Computed values

With GGA-PBE, we obtain for Li6CdIn5 [#156] (remark: doubtful: it includes the strain energy of another functional's geometry) a ΔHf of -0.28 eV/atom.